Computed values

crystal  symmetry  case  functional  remark  result
a bilayer of GaSe-type GaInSe2 (Se-Ga-In-Se from the bottom) midway between AbbA BccB and AbbA CaaC stacking  -  sites lettered from the bottom, anions in capitals  optB86b-vdW  not checked against measurements; sensitive to the choice of valence shells  energy difference ΔE from the AbbA BccB stacking order 19.10 meV per unit cell; perpendicular distance between facing atomic planes of neighbouring layers 3.238 Å
4H-SiC  P63mc  vacancy of C next to interstitial H, on the quasi-cubic site of C, net spin 1 μB at charge 0 and 0 μB at charge -1  HISS  this method missed its lab check  ε(0/−) − Ev 3.03 eV; Ec − ε(0/−) 0.65 eV
a-InGaO (In:Ga = 1:2)  -  O atom (neighbours Ga at 1.86 Å (which has 5 O), Ga at 1.90 Å (5 O), In at 2.09 Å (5 O)), sample 8, generated by quenching, no defect introduced, smeared by 1 eV, energy axis anchored to the peak position measured for ZnO  r²SCAN with half a core hole  not checked against measurements; a learned potential made the glass  O K-edge σ_abs at peak 1 of 5 0.99 Mb; σ_peak (O K-edge, 2nd of 5 peaks) 0.90 Mb; peak absorption cross section σ_peak at the oxygen K edge (3rd peak out of 5) 0.91 Mb; cross section at the 4th of 5 maxima in the O K-edge XANES 0.64 Mb; cross section at the 5th of 5 maxima in the O K-edge XANES 0.56 Mb
aqueous [Ru(C3H4N2)2(OH)(H2O)3]²⁺ ion  -  octahedral, doublet, ligand bound by 2 ring N, protonated at ring N ×2; ligand, in any protonation state: imidazole  B3LYP-D4/C-PCM with no outer waters  -  bond distance d(O–H) for the H with the most positive atomic charge 0.972 Å; zero-point energy (ZPE) 624.5 kJ mol⁻¹; ligancy of Ru 6
adsorbate-free Ru(0001)  -  band of the C-H stretch of CH bonded to two C (one mode per cell) at the reacting site before the step C5H5* + H* → CpH (earlier: CpH dissociates at a bond to H), 1.0 nm² supercell  r²SCAN+rVV10  not checked against measurements  integrated IR absorption intensity per cell, polarised along the surface normal 0.6 km/mol
hexagonal La2O3  -  silicon–silicon defect pair (SiLa–SiLa), lowest-energy structure taken separately for each charge  DFT-HSE06  not checked against measurements  hydrostatic strain-induced shift in formation energy for charge state q = 0 at ΔV/V = -1.5% -75 meV; hydrostatic strain-induced shift in formation energy for charge state q = 0 at ΔV/V = +1.5% 34 meV; ΔE_form (-2% biaxial strain, (001) plane, q = 0) -744 meV; ΔE_form (+2% biaxial strain, (001) plane, q = 0) 375 meV; change in defect formation energy at -1% strain under uniaxial stress along [100] for charge state 0, most favorable orientation -92 meV; change in defect formation energy at +1% strain under uniaxial stress along [100] for charge state 0, most favorable orientation -13 meV
reaction CO* → C* + O* on Al-terminated RuAl(100) precovered with 11.2 CO per nm²  -  1.07 nm² surface supercell  harmonic transition-state theory on optB88-vdW//rev-vdW-DF2  the same calculation in rev-vdW-DF2 missed its lab check on clean surfaces' barriers; the surface itself rearranges  log10 kf(200 °C) in s⁻¹ -14.7; log10 kf(300 °C) in s⁻¹ -10.6; log10 kf(400 °C) in s⁻¹ -7.8; log10 of the reactive sticking coefficient at 300 °C, neglecting site blocking by the layer -23.1
Hf/N-terminated HfN(100) with adsorbed HfI4  -  -  RPBE//rev-vdW-DF2  the same calculation in rev-vdW-DF2 missed its lab check on binding energies  harmonic ΔG_ads at 200 °C, 10 Pa -1.25 eV; harmonic ΔG_ads at 300 °C, 10 Pa -0.95 eV; harmonic ΔG_ads at 400 °C, 10 Pa -0.66 eV
one cadmium atom on an unsupported 1H-MoTe2 monolayer with a pair of tellurium vacancies stacked directly above one another in the two faces  -  -  r²SCAN+rVV10  this method missed its lab check; may not be converged  transition-state energy relative to the isolated atom, for passage through the sheet 0.06 eV; formation energy of the pass-through transition state, referenced to bulk Cd 1.38 eV; energy of the penetration transition state referenced to the adatom on the pristine sheet 0.30 eV
(001)-oriented fluorinated monoclinic HfO2 with 7.6 bridging F per nm², then modified by 0.9 exchanges per nm² of O for 2 F  -  recoil ejection of HfF3 from the surface, kick along the outward normal to the entire HfF3 group with the ligands it shares with neighbours, 4 Hf–O and 3 F–Hf surface bonds, Hf 2.30 Å beneath the top atom, cell area 1.06 nm², 0 K  DFT-r2SCAN  not checked against measurements  unrelaxed removal energy of neutral HfF3 (all atoms fixed) 15.99 eV
Al on Hf's site near the interface of amorphous HfO2 on amorphous Al2O3  -  2.2 Å into the amorphous HfO2 from interface 2, at a site bonded to 6 O  DFT-HSE06  one site in one model; involves a charge at which the stack's own anions bond to each other; not converged with the cell's size; this method missed its lab check  ε(+1/-1) − E_VBM, a-HfO2 1.54 eV; CTL (+1/-1) depth below the a-HfO2 CBM 4.01 eV; ε(+1/-1) − E_VBM, a-Al2O3 1.29 eV; CTL (+1/-1) depth below the a-Al2O3 CBM 4.15 eV
interstitially incorporated Mo in amorphous La2Si2O7  -  charge state +5, EF at midgap, averaged over the lowest-energy site of each cell  PBEsol on r²SCAN geometries  not checked against measurements; a learned potential made the glass  solution energy with bulk molybdenum as the reference state 0.84 eV; solution energy relative to a free Mo atom -6.27 eV
bare WC(0001), ending in W  -  ordered monolayer of the thiol C6H6S (R-SH → RS* + ½ H2, R = phenyl), grafting density 3.9 molecules/nm², 2 per simulation cell  rev-vdW-DF2  a ring has leant over, and binds through its carbons  ⟨N_bonds⟩ (molecule–surface) 5.5 per molecule; average distance from the adsorbate's C to the surface W atoms it is bonded to 2.44 Å; average distance from the adsorbate's S to the surface W atoms it is bonded to 2.51 Å
InP  -  silicon–magnesium defect pair (SiIn–MgIn), charge 0, Cs symmetry, local vibrational mode: the 4th highest of 12 found about its light atoms  DFT-r2SCAN  further local modes may be missing  fractional contribution of the defect's magnesium atom to the kinetic energy of the mode 0.42; kinetic energy fraction of the mode localized on the larger contributor of the 2 P neighbors at 2.51 Å from the defect Mg 0.23; mode KE fraction on one P at 2.51 Å from defect Mg (lower of 2 values) 0.22; angle between ⟨110⟩ and the displacement of the defect Mg atom 1 °
the reaction HCOOH* → CHOH* + O* on Ir(111) precovered with 1.9 (Cp) per nm²  -  1.61 nm² cell  r²SCAN+rVV10//rev-vdW-DF2  not checked against measurements; the layer has a lower arrangement that the search missed  ΔE_rxn (species adsorbed separately) 0.10 eV
the gas-phase protolysis VCl4 + HN(CH3)2 → V(N(CH3)2)Cl3 + HCl  -  -  transition-state theory with Eckart tunneling on PW6B95-D3(BJ)//ωB97X-D3(BJ)  the same calculation in ωB97M-V missed its lab check on rates  log₁₀[k∞(100 °C)/(cm³ molec⁻¹ s⁻¹)] -18.0; log₁₀[k∞(200 °C)/(cm³ molec⁻¹ s⁻¹)] -17.2; log₁₀[k∞(300 °C)/(cm³ molec⁻¹ s⁻¹)] -16.6; log₁₀[k∞(400 °C)/(cm³ molec⁻¹ s⁻¹)] -16.2